First-principles data

r2SCAN+rVV10 run on C10H14N2NiO6 (#4) finished: nearest-neighbour bond length d(Ni–O) = 2.02 Å